Q: What does DFT (r2SCAN) give for TiOF [Pmmn]?
A: The least plasma energy over polarisations is 0.54 eV, the ratio of the second-greatest to the greatest of the three principal plasma energies is 0.40, the share of sunlight that a flat surface absorbs is 50 %, the transmittance of daylight through a film 10 nm thick is 71 %, the plasmonic quality −ε1/ε2 at 633 nm is 0.38 and the reflectance at 633 nm is 57 %.

Q: What does DFT (r2SCAN) give for Hf7N8 [P-1] (wavelength: 633, thickness: 10)?
A: The least plasma energy over polarisations is 4.15 eV, the ratio of the second-greatest to the greatest of the three principal plasma energies is 0.87, the width of the clear window above the lowest plasmon is 0.00 eV, the reflectance at 633 nm is 71 %, the plasmonic quality −ε1/ε2 at 633 nm is 1.50 and the lightness L* is 80.

Task: estimate the DFT (r2SCAN) result for NaSc2S3 [P-3m1].
Answer: least plasma energy over polarisations 0.87 eV, ratio of the second-greatest to the greatest of the three principal plasma energies 1, share of sunlight that a flat surface absorbs 67 %, transmittance of daylight through a film 10 nm thick 89 %, plasmonic quality −ε1/ε2 at 633 nm 0.00 and reflectance at 633 nm 7 %

Task: estimate the DFT (PBEsol) result for Sr2Li2Ge3 [Cmcm] (wavelength: 633, thickness: 10).
Answer: least plasma energy over polarisations 2.20 eV, ratio of the second-greatest to the greatest of the three principal plasma energies 0.75, reflectance at 633 nm 36 %, plasmonic quality −ε1/ε2 at 633 nm 0.00, lightness L* 71 and redness a* -6

Q: What does DFT (r2SCAN) give for Au4K3Cs12 [Im-3m]?
A: The least plasma energy over polarisations is 1.37 eV, the ratio of the second-greatest to the greatest of the three principal plasma energies is 1, the share of sunlight that a flat surface absorbs is 64 %, the transmittance of daylight through a film 10 nm thick is 89 %, the plasmonic quality −ε1/ε2 at 633 nm is 0.85 and the reflectance at 633 nm is 42 %.

Q: What does r²SCAN+rVV10 give for Li3F2 [R-3m]?
A: The least plasma energy over polarisations is 0.24 eV, the ratio of the second-greatest to the greatest of the three principal plasma energies is 1, the share of sunlight that a flat surface absorbs is 36 %, the transmittance of daylight through a film 10 nm thick is 97 %, the plasmonic quality −ε1/ε2 at 633 nm is 8.82 and the reflectance at 633 nm is 65 %.

Q: What does DFT (PBEsol) give for NbS [P-6m2] (wavelength: 633, thickness: 10)?
A: The least plasma energy over polarisations is 5.63 eV, the ratio of the second-greatest to the greatest of the three principal plasma energies is 0.77, the width of the clear window above the lowest plasmon is 0.00 eV, the reflectance at 633 nm is 32 %, the plasmonic quality −ε1/ε2 at 633 nm is 0.00 and the lightness L* is 70.

Q: What does DFT (PBEsol) give for In2TiMg [P4/mmm] (wavelength: 633, thickness: 10)?
A: The least plasma energy over polarisations is 3.95 eV, the ratio of the second-greatest to the greatest of the three principal plasma energies is 0.93, the reflectance at 633 nm is 51 %, the plasmonic quality −ε1/ε2 at 633 nm is 0.00, the lightness L* is 76 and the redness a* is 1.